DFT results

Q: What does r²SCAN molecular dynamics give for one impact of a neutral 5 eV H atom on amorphous SiO2 with 1.4 free OH per nm² (incident along the normal, on a line that passes 0.34 Å from O 0.6 Å below the top and 1.46 Å from Si 1.2 Å below the top, slab at 0 K, depths below the host's highest atom, negative above it) (remark: one trajectory, not a mean; a learned potential made the glass)?
A: The potential energy change at 12.4 fs is 0.38 eV, the potential energy change at 14.7 fs is 0.28 eV, the potential energy change at 17 fs is 0.41 eV, the potential energy change at 19.3 fs is 0.50 eV and the potential energy change at 60.6 fs is 0.60 eV.

Task: estimate the HSE06 ΔSCF on r²SCAN+rVV10 geometries result for a Ge atom (in Cl3Ge; bonded to 3 Cl, and to Ge of the surface) of reacted GeCl4 (split into Cl3Ge (on Ge) and Cl (on Si)) on Si0.5Ge0.5(100)-(2×1), with one H on each dimer atom (coverage 0.82 per nm²) (remark: its lab check passed, but had no case like this; one random arrangement of the alloy; a 3p hole stands in for the 3d one; other products may be lower).
Answer: germanium 3d5/2 ionisation energy referred to the adsorbate-free surface's vacuum level after calibration against a single measured line 36.02 eV and Ge 3d5/2 binding energy shift relative to the substrate peak 2.34 eV

Q: What does harmonic transition-state theory on rev-vdW-DF2 give for the reaction Ru(EtCp)(dmpd)* + O* → Ru(cyclo[C(CHCH3)CHCHCHCH])(dmpd)* + OH* on Ru(10-11) (dmpd: 2,4-dimethylpentadienyl) (remark: this method missed its lab check on barriers; close to its periodic image, so may depend on the cell's size)?
A: The lg(k$_{rev}$/s⁻¹) at 300 °C, site-normalised, unit coverages is -21.0.

Task: estimate the rev-vdW-DF2 result for Al(CH3)ClI adsorbed on Al-terminated Al3Ti(110) (remark: some starts fell apart, so it may be short-lived).
Answer: adsorption zero-point energy difference, adsorbed minus free state 0 eV, net atoms-in-molecules (AIM) charge of the adsorbate -1.04 e, work function change upon adsorption at one adsorbate per 1.4 nm² 0.36 eV and largest harmonic frequency of the adsorbed species 3007 1/cm